Calculated properties

DFT-r2SCAN gives Ni2Rh3 (C2/m) an average net Bader charge per Ni atom of 0.20 e and an average net Bader charge per Rh atom of -0.13 e. DFT-r2SCAN gives the 193Ir Mössbauer spectrum of BaY3Ir (P21/m) an isomer shift (IS) at the Ir site relative to Ir metal of 2.69 mm/s. r2SCAN+rVV10 predicts that Na3La2SmS6 (No. 12) has a CBM effective mass of 0.62 m0. r2SCAN+rVV10 predicts that AuSn4Te5 (No. 139) has a centroid of the occupied Te 5s PDOS (E_F = 0) of -11.59 eV, a number of electrons in occupied 5p states per Te atom of 4.3 and a centroid of the occupied Te 5p PDOS (E_F = 0) of -3.18 eV. r2SCAN + spin-orbit coupling gives Sr4AlTaO8 (No. 65) a spin splitting ΔE_VB of 0.00 meV, a VB spin-splitting coefficient α of 0.00 eV Å, a spin-orbit-induced spin splitting in the conduction band of 0.00 meV and a conduction band spin splitting parameter α_c of 0.00 eV Å. DFT-r2SCAN gives Rb3Li2PuF9 (No. 164) a formation energy from the elements of -3.31 eV/atom. DFT-r2SCAN gives CaYSn2 (No. 26) a L* of 72, a CIELAB a* of 0.00, a b* value of -3 and a C* of 3. DFT-r2SCAN gives K6(SeO5)(SeO4) (No. 92) an electron effective mass in the ab plane of 0.63 m0 and a conduction-band effective mass along c of 0.59 m0. r2SCAN+rVV10 predicts that Ba6TeS5 (No. 12) has an effective mass of holes in a direction inclined at 8° to [10−1] of 0.86 m0, an effective mass of holes in a direction inclined at 8° to [101] of 1.3 m0 and an effective mass of holes in the b direction of 1.3 m0. r2SCAN+rVV10 gives SnTeSe4 (P2/m) a position of the reflectivity dip of 710 nm and a reflectance at the dip of 39 %. DFT-r2SCAN gives Sc4Mg3Hf (P4/mmm) an average net Bader charge per Sc atom of 0.89 e, an average net Bader charge per Mg atom of -0.67 e and an average net Bader charge per Hf atom of -1.56 e. DFT-HSE06 gives Sr3Mn2PuO9 (No. 12) a largest sphere-integrated Mn moment magnitude of 2.99 Bohr magnetons, a largest sphere-integrated Pu moment magnitude of 2.84 Bohr magnetons and a largest sphere-integrated O moment magnitude of 0.13 Bohr magnetons.